First-principles data

TiS$_{2}$ (P$\bar{3}$m1) by GFN1-xTB (tight binding) (remark: doubtful: it relaxed to a cell whose proportions differ from the given one's by over 8%; without LO-TO splitting) => top zone-centre optical mode 312 1/cm
ordered W$_{0.5}$Mo$_{0.5}$N (P6$_{3}$/mmc) by PET-MAD-S 1.6 (machine-learned potential) (remark: without LO-TO splitting) => top zone-centre optical mode 619 1/cm
tetragonal LaC$_{2}$, under uniaxial strain of +1.6% in the [001] direction by MACE-MPA-0 (machine-learned potential) (remark: without LO-TO splitting) => top zone-centre optical mode 1646 1/cm
K$_{3}$TaNb$_{2}$O$_{9}$ (P4mm) by MACE-MPA-0 (machine-learned potential) (remark: without LO-TO splitting) => top zone-centre optical mode 832 1/cm